We ran optB88-vdW//rev-vdW-DF2 on the dissociation of adsorbed Al(CH3)F into adsorbed Al(CH3) and F on W(110) (remark: the same calculation in rev-vdW-DF2 missed its lab check) and found that its activation barrier from the adsorbed reactant is 0.46 eV.

When the surface reaction Si3H8(ads) → SiH3SiH2SiH2(ads) + H(ads) on Ni/Si-terminated NiSi(111) with 2.6 Si adatoms per nm² (1.16 nm² cell) is calculated with RPBE//rev-vdW-DF2 (remark: the reactant is unbound in this method, so this means little), the activation barrier from the adsorbed reactant is 0.81 eV.

When the reaction Rh(MeCp)(chd)* → Rh(chd)* + (MeCp)* on Rh(111) (chd: 1,3-cyclohexadiene) is calculated with rev-vdW-DF2 (remark: this method missed its lab check; the path may rise further; only an estimate, as no saddle converged), the activation barrier from the adsorbed reactant is 0.34 eV and the energy of the transition state relative to the gas-phase reactant is -1.01 eV.

We ran rev-vdW-DF2 on the surface reaction cyclo[C(CHCH)CH(O)CHCHCHCH](ads) → cyclo[C(CHC)CH(O)CHCHCHCH](ads) + H(ads) on Ru(10-11) (remark: this method missed its lab check) and found that its activation barrier from the adsorbed reactant is 0.45 eV.

When Mo(NH3)F2* decomposition to Mo(NH3)F* + F* over Mo/N-terminated β-Mo2N(001) is calculated with rev-vdW-DF2 (remark: this method missed its lab check), the activation barrier from the adsorbed reactant is 0.80 eV.

When the reaction CH3CH* → CH2CH* + H* on Si-terminated ZrSi2(021) (axes c < a < b) is calculated with optB88-vdW//rev-vdW-DF2 (remark: the same calculation in rev-vdW-DF2 missed its lab check), the activation barrier from the adsorbed reactant is 0.55 eV.

We ran optB88-vdW//rev-vdW-DF2 on the splitting of SiI2CH2CHCH2* into CH2CHCH2* and SiI2* on the CoSi2(111) surface with silicon as the outermost layer (remark: the same calculation in rev-vdW-DF2 missed its lab check) and found that its activation barrier from the adsorbed reactant is 0.44 eV.

We ran RPBE//rev-vdW-DF2 on the reaction Ir(C2H4)2(Cp)* → Ir(C2H4)(Cp)* + C2H4* on Ir(111) (remark: only an estimate, as no saddle converged; the reactant is unbound in this method, so this means little) and found that its activation barrier from the adsorbed reactant is 1.37 eV.

We ran optB88-vdW//rev-vdW-DF2 on H atom transfer from adsorbed SiH3OH to the Si-terminated (112) surface of tetragonal WSi2, leaving SiH2OH* (remark: the same calculation in rev-vdW-DF2 missed its lab check) and found that its activation barrier from the adsorbed reactant is 0.42 eV and its energy of the transition state relative to the gas-phase reactant is -0.19 eV.

We ran rev-vdW-DF2 on the reaction Al(EtCp)Cl2* → AlCl2* + (EtCp)* on Al/Co-terminated CoAl(110) (remark: this method missed its lab check; the program warned about an electronic state) and found that its activation barrier from the adsorbed reactant is 0.59 eV and its energy of the transition state relative to the gas-phase reactant is -2.66 eV.

We ran RPBE//rev-vdW-DF2 on the reaction Ta(Cp)* → Ta* + (Cp)* on Al-terminated Al3Ta(110) and found that its activation barrier from the adsorbed reactant is 2.71 eV.

We ran r2SCAN+rVV10//rev-vdW-DF2 on cleavage of oxygen from surface-bound CO2, with CO and O both staying adsorbed, on NbSi2(10-12) terminated by silicon (remark: the same calculation in rev-vdW-DF2 missed its lab check; the surface itself rearranges) and found that its activation barrier from the adsorbed reactant is 0.15 eV.

When the dissociation step SiCl2OCH(CH3)2(a) → CH3CH(CH3)O(a) + SiCl2(a) on the Si-terminated C49-TiSi2(021) slab (bulk cell with a < c < b) is calculated with rev-vdW-DF2 (remark: this method missed its lab check), the activation barrier from the adsorbed reactant is 0.52 eV.

When Mo(CO)(NO)(a) → Mo(CO)(a) + NO(a) on the molybdenum (111) surface is calculated with optB88-vdW//rev-vdW-DF2 (remark: the same calculation in rev-vdW-DF2 missed its lab check; only an estimate, as no saddle converged), the activation barrier from the adsorbed reactant is 0.53 eV.

We ran RPBE//rev-vdW-DF2 on the reaction SiH3N(CH3)2* → N(CH3)2* + SiH3* on Si-terminated tetragonal MoSi2(112) precovered with 12.1 O per nm² (1.24 nm² cell) (remark: the surface itself rearranges; the layer has a lower arrangement that the search missed; may include a further rebuilding of the surface) and found that its activation barrier from the adsorbed reactant is 1.40 eV.

When the TaN(10-11) surface reaction CH2C* → CHC* + H* (ε phase, N-terminated slab) is calculated with r2SCAN+rVV10//rev-vdW-DF2 (remark: the same calculation in rev-vdW-DF2 missed its lab check), the activation barrier from the adsorbed reactant is 0.56 eV.

We ran RPBE//rev-vdW-DF2 on the reaction CH3OH* → CH2OH* + H* on Si-terminated Mo3Si(110) (remark: the barrier may be too low, as DFT didn't follow the whole path) and found that its activation barrier from the adsorbed reactant is 1.33 eV and its energy of the transition state relative to the gas-phase reactant is 1.18 eV.

When the surface reaction Al(C2H5)F2_ads → AlF2_ads + C2H5_ads at the Al/Ni-terminated (110) surface of NiAl is calculated with r2SCAN+rVV10//rev-vdW-DF2 (remark: the same calculation in rev-vdW-DF2 missed its lab check), the activation barrier from the adsorbed reactant is 0.87 eV and the energy of the transition state relative to the gas-phase reactant is -1.26 eV.

We ran RPBE//rev-vdW-DF2 on the SiH2I* → SiH2* + I* step on the Si-terminated PtSi(011) slab (axes b < a < c) and found that its activation barrier from the adsorbed reactant is 0.50 eV.

When the reaction Ni(cyclo[C(CHCH3)CHCHCHCH])(EtCp)* → Ni(EtCp)* + cyclo[C(CHCH3)CHCHCHCH]* on Ni(111) is calculated with r2SCAN+rVV10//rev-vdW-DF2 (remark: the same calculation in rev-vdW-DF2 missed its lab check; its magnetic state may differ from rev-vdW-DF2's), the activation barrier from the adsorbed reactant is 0.47 eV.

When Ti(NH3)F(ads) → Ti(NH2)F(ads) + H(ads) on TiN(100) with mixed N/Ti termination is calculated with optB88-vdW//rev-vdW-DF2 (remark: the same calculation in rev-vdW-DF2 missed its lab check), the activation barrier from the adsorbed reactant is 0.48 eV.

We ran rev-vdW-DF2 on CH3C* dissociation into CH3* and C* on the Al-terminated RuAl(100) surface (remark: this method missed its lab check) and found that its activation barrier from the adsorbed reactant is 1.25 eV.

When SiF3I(ads) → SiF3(ads) + I(ads) on CoSi(100) with mixed Co/Si termination is calculated with optB88-vdW//rev-vdW-DF2 (remark: the same calculation in rev-vdW-DF2 missed its lab check), the activation barrier from the adsorbed reactant is 0.22 eV and the energy of the transition state relative to the gas-phase reactant is -0.56 eV.

We ran rev-vdW-DF2 on the reaction C2H6* → 2 CH3* on Al-terminated θ-CuAl2(001) (remark: this method missed its lab check) and found that its activation barrier from the adsorbed reactant is 2.76 eV and its energy of the transition state relative to the gas-phase reactant is 2.55 eV.